Within DFT-LDA, orthorhombic SiGe (No. 51) (-1% (100) biaxial strain) is found to have a minimum optical phonon frequency ω<sub>min</sub> at the Γ point (imaginary modes negative) of 97.50 cm⁻¹.
Within GGA-PBE, Si6GeSn5 (P3m1) (-3% biaxial strain in the (0001) plane, other dimensions held) is found to have a total energy per atom referenced to zero strain of 24.37 meV/atom and a mean in-plane stress (negative in compression) of -5.102 GPa.